Calculated properties

aqueous H2O2/F⁻ oxidation of the Si-Ge bond in a Si(GeH3)(OH)2-GeH3 cluster representing SiGe, 3 extra waters included explicitly, relative to the preassociated etchant at 1 M, multistep oxidation path; PBE0-D3(BJ)/SMD//B3LYP-D4 (remark: this method missed its lab check; the vibrations don't confirm a saddle); ΔG_TS2 relative to the free reactants (Si-Ge breaking, T = 25 °C): 27.7 kJ/mol
HF-induced splitting of NbO(OH)2-ONbO(OH)2 (Nb2O5 model cluster) at its Nb–O bond under aqueous conditions, 3 additional explicit water molecules, 1 M etchant, pathway in which the metal first binds the incoming group; ωB97M-V/SMD//B3LYP-D4 (remark: this method missed its lab check; no saddle was found, so a constrained structure stands in for it; includes the metal's uptake of water; the metal may hold too few waters; forms with a further bridge, which can be much lower, were left out); ΔG_TS2 relative to the free reactants (Nb-O breaking, T = 25 °C): -13.0 kJ/mol
the aqueous cleavage of the Si-N bond of Si(OH)3-NHSi(OH)3 (a cluster model of silicon nitride) by water (helped by H3PO4), 3 further explicit waters, etchant at 1 mol/L, associative path; LC-ωPBE-D3(BJ)/SMD//B3LYP-D4 (remark: this method missed its lab check; a structure keeps a stray imaginary mode); free-energy change from the separated reactants to the second transition state (Si–N bond scission accompanied by hydrogen transfer) at 25 °C: 39.0 kJ/mol
Si(OSiH3)2(GeH3)-GeH3 + OH⁻(aq) (Si–Ge cleavage, cluster model of SiGe under native oxide), 1 M etchant, 3 more waters treated explicitly, associative channel; ωB97M-V/C-PCM//B3LYP-D4 (remark: this method missed its lab check; in ωB97M-V/SMD it lies below a neighboring minimum, so is no barrier from that side); ΔG_TS2 relative to the free reactants (Si-Ge breaking, T = 25 °C): -11.8 kJ/mol
aqueous cleavage of the Si-O bond of Si(OH)2-O in the ring Si(OH)2O(Si(OH)2O)3 (a cluster model of SiO2) by water, neat H₂O, associative path, 3 added explicit H₂O; ωB97M-V/SMD//B3LYP-D4 (remark: this method missed its lab check; in ωB97M-V/SMD it lies below a neighboring minimum, so is no barrier from that side); TS2 free energy referenced to the free reactants (H-transfer step, T = 25 °C): 70.2 kJ/mol; Gibbs free energy of the fourth transition state (Si-O bond cleavage) relative to the separated reactants at 25 °C: 57.9 kJ/mol
hydrolytic cleavage of the silicon–oxygen bond of the SiO2 model compound Si(OH)2F-OSiH3 by H3O⁺ in aqueous acid, 1 M etchant, 2 more waters treated explicitly, associative channel; LC-ωPBE-D3(BJ)/SMD//B3LYP-D4 (remark: this method missed its lab check; in ωB97M-V/SMD it lies below a neighboring minimum, so is no barrier from that side; the vibrations don't confirm a saddle; probably too high, as the hydronium must stay beside the bond); TS2 free energy referenced to the free reactants (H-transfer step, T = 25 °C): 71.6 kJ/mol
wet-chemical oxidation of the Ge-H bond in GeH(GeH3)F-H (cluster model for Ge) with an aqueous H2O2 solution, with 3 extra water molecules treated explicitly, 1 mol L⁻¹ etchant, oxidation via a multistep mechanism; ωB97M-V/SMD//B3LYP-D4 (remark: this method missed its lab check; probably too high, as this functional overestimates saddles with a long O-O bond); ΔG(TS2) vs. separated reactants (H–O forming, Ge–H and O–O breaking, 25 °C): 144.0 kJ/mol
Ga-As bond oxidation in an aqueous medium with H2O2 as the oxidizing agent (GaAs represented by a Ga(OH)2(H2O)-AsH2 cluster), 1 further explicit water, etchant at 1 mol/L, multistep oxidation; LC-ωPBE-D3(BJ)/SMD//B3LYP-D4 (remark: this method missed its lab check; no saddle was found, so a constrained structure stands in for it; includes the metal's uptake of water; the metal may hold too few waters); ΔG_TS2 relative to the free reactants (Ga-As breaking, T = 25 °C): -217.7 kJ/mol
HF-induced splitting of ScF2(H2O)-OSc(OH)2(H2O) (Sc2O3 model cluster) at its Sc–O bond under aqueous conditions, 3 additional explicit water molecules, 1 M etchant, pathway in which the metal first binds the incoming group; ωB97M-V/C-PCM//B3LYP-D4 (remark: this method missed its lab check; in ωB97M-V/SMD it lies below a neighboring minimum, so is no barrier from that side; includes the metal's uptake of water; the metal may hold too few waters; forms with a further bridge, which can be much lower, were left out); ΔG_TS2 relative to the free reactants (Sc-O breaking, T = 25 °C): -92.7 kJ/mol
rupture of the Si–N linkage of Si(NHSiH3)2(NH2)–NH2 (a molecular model of silicon nitride) by HF and H3O⁺ acting together in water, microsolvated by 3 additional H2O, c(preassociated etchant) = 1 mol/L, associative path; PBE0-D3(BJ)/SMD//B3LYP-D4 (remark: this method missed its lab check; in ωB97M-V/SMD it lies below a neighboring minimum, so is no barrier from that side); ΔG‡ of TS2 (2 H transfers) measured from the separated reactants at 25 °C: -62.7 kJ/mol
aqueous cleavage of the Si-O bond of SiF2-O in the ring SiF2O(SiH2O)4 (a cluster model of SiO2) by water (helped by H3PO4), 1 M etchant, 3 more waters treated explicitly, associative channel; PBE0-D3(BJ)/SMD//B3LYP-D4 (remark: this method missed its lab check; in ωB97M-V/SMD it lies below a neighboring minimum, so is no barrier from that side); TS2 free energy referenced to the free reactants (H-transfer step, T = 25 °C): 37.6 kJ/mol
water-induced Si–O bond scission in aqueous SiF3-OSi(OH)3 (a molecular model of SiO2), neat H₂O, associative path, 3 added explicit H₂O; DLPNO-CCSD(T)/CBS//B3LYP-D4 plus ωB97M-V/SMD solvation (remark: this method missed its lab check; in ωB97M-V/SMD it lies below a neighboring minimum, so is no barrier from that side); TS2 free energy referenced to the free reactants (H-transfer step, T = 25 °C): 19.6 kJ/mol
hydrolytic cleavage of the silicon–oxygen bond of the SiO2 model compound SiF3-OSi(OSiH3)3 by H3O⁺ in aqueous acid, 1 M etchant, 3 more waters treated explicitly, associative channel; ωB97M-V/SMD//B3LYP-D4 (remark: this method missed its lab check; in ωB97M-V/SMD it lies below a neighboring minimum, so is no barrier from that side; probably too high, as the hydronium must stay beside the bond); TS2 free energy referenced to the free reactants (H-transfer step, T = 25 °C): 56.2 kJ/mol
HF2⁻-induced Si–O bond scission in Si(CH3)3–OSiH3 (low-k OSG cluster model) in aqueous solution, 1 M etchant, 3 more waters treated explicitly, associative channel; DLPNO-CCSD(T)/CBS//B3LYP-D4 plus ωB97M-V/SMD solvation (remark: this method missed its lab check; in ωB97M-V/SMD it lies below a neighboring minimum, so is no barrier from that side); free-energy change from the separated reactants to the second transition state (Si–O bond scission accompanied by hydrogen transfer) at 25 °C: 76.3 kJ/mol
reaction in water in which HF, acting with HCl, cleaves the Si–O bond of a Si(OSiH3)2(OH)-OSiH3 cluster used to model SiO2, microsolvated by 3 additional H2O, c(preassociated etchant) = 1 mol/L, associative path; ωB97M-V/SMD//B3LYP-D4 (remark: this method missed its lab check; in ωB97M-V/SMD it lies below a neighboring minimum, so is no barrier from that side); TS2 free energy referenced to the free reactants (H-transfer step, T = 25 °C): 41.7 kJ/mol
H3O⁺-assisted Ge–O cleavage by aqueous HF in Ge(OH)3-OSiH3 (a cluster model of oxidized SiGe), microsolvated by 3 additional H2O, c(preassociated etchant) = 1 mol/L, associative path; DLPNO-CCSD(T)/CBS//B3LYP-D4 plus ωB97M-V/SMD solvation (remark: this method missed its lab check; in ωB97M-V/SMD it lies below a neighboring minimum, so is no barrier from that side); TS2 free energy referenced to the free reactants (H-transfer step, T = 25 °C): 37.2 kJ/mol